{"formula": "BaLu2ZnO5", "sg": "Pnma", "xc": "HSE06", "formation energy [eV/atom]": -2.95}
{"formula": "CsN5", "sg": "Imm2", "case": "no spin", "xc": "r2SCAN+rVV10", "formation energy [eV/atom]": -0.05}
{"formula": "FeNbTe2", "sg": "P21/c", "xc": "r2SCAN+rVV10", "formation energy [eV/atom]": -0.36}
{"formula": "TiNbO4", "sg": "Cmmm", "xc": "r2SCAN", "formation energy [eV/atom]": -3.04}
{"formula": "ScCrO3", "sg": "R3c", "xc": "PBE", "formation energy [eV/atom]": -2.71}
{"formula": "K2PtS2", "sg": "Immm", "xc": "HSE06", "formation energy [eV/atom]": -1.08}
{"formula": "Pr2CuGaO6", "sg": "P21/c", "xc": "HSE06", "formation energy [eV/atom]": -2.32}
{"formula": "Li6BeSiN4", "sg": "I-4", "xc": "r2SCAN", "formation energy [eV/atom]": -0.86}
{"formula": "NaNbSe2", "sg": "P-6m2", "xc": "r2SCAN", "formation energy [eV/atom]": -1.17}
{"formula": "Cs2Os2O9", "sg": "R-3m", "xc": "r2SCAN", "formation energy [eV/atom]": -1.24}
{"formula": "MnCr2N2", "sg": "I4/mmm", "xc": "r2SCAN", "formation energy [eV/atom]": -0.67}
{"formula": "CuMn2ScSe4", "sg": "P42/nmc", "xc": "PBE", "formation energy [eV/atom]": -0.78}
{"formula": "Y3Ni2CuGa3", "sg": "P-62m", "xc": "r2SCAN", "formation energy [eV/atom]": -0.59}
{"formula": "NiGaGe", "sg": "Cmce", "case": "no spin", "xc": "r2SCAN", "formation energy [eV/atom]": -0.24}
{"formula": "BeAl2VO6", "sg": "P212121", "xc": "r2SCAN+U", "formation energy [eV/atom]": -3.05}
{"formula": "Ti2VB3H3", "sg": "P-3m1", "xc": "PBE", "formation energy [eV/atom]": -0.67}